- Ga on Al's site near the interface of amorphous Al2O3 on amorphous InGaZnO4, 0.3 Å into the amorphous InGaZnO4 from interface 1, at a site bonded to 5 O: DFT-HSE06 (remark: one site in one model; shallow levels aren't counted) stable charge state across the a-InGaZnO4 band gap 0.00 e
- near-interfacial V_O in model 2 of an amorphous SiO2/InGaZnO4 bilayer, both layers amorphous, 2.1 Å into the amorphous InGaZnO4 from interface 2, at a site bonded to 1 Ga + 2 In + 1 Zn: DFT-HSE06 (remark: one site in one model; shallow levels aren't counted; a lower structure may be missing) stable charge state across the a-InGaZnO4 band gap 2 e